Simulation summary

| Crystal | Symmetry | System | Functional | Result |
|---|---|---|---|---|
| ScInSe3 | Cmc21 | - | r²SCAN | electronic permittivity by r2SCAN 7.32 |
| La2Ti3O9 | P2/m, no. 10 | - | r²SCAN | formation energy -3.55 eV per atom |
| KSb(PO4)2 | R-3, no. 148 | - | r²SCAN | calculated band gap 4.07 eV |
| LiHfPtGa | F-43m | - | r²SCAN+rVV10 | net magnetic moment 0.00 μB per atom |
| In2SbAs | P212121, no. 19 | - | r²SCAN+rVV10 | density 5.37 g/cm³; cohesive energy 2.98 eV/atom |
| Mg2Zn9GeF24 | C2/m, no. 12 | - | HSE | net magnetic moment 0.00 μB per atom |
| VMoAl3Si | Pc, no. 7 | - | r²SCAN | volume 14.7 Å³ per atom |
| Ca4Sc7HfZr4AsS23 | P1, no. 1 | V_S^{0}, S-rich limit | r²SCAN+rVV10 | formation energy 3.91 eV |
| Cs2HgSnTe4 | I-42m, no. 121 | - | r²SCAN+rVV10 | density 5.86 g/cm³; energy above competing phases -23 meV/atom; cohesive energy 2.70 eV/atom |
| LaCu3Ti4O12 | Im-3 | - | r²SCAN | shear modulus 114 GPa; Young's modulus 293 GPa |
| CsNa2TlHfO4 | Ima2 | - | r²SCAN+rVV10 | volume 19.6 Å³ per atom |
| Ta3Re2 | I4/mmm, no. 139 | (107) surface plane | GGA-PBEsol | work function 4.51 eV |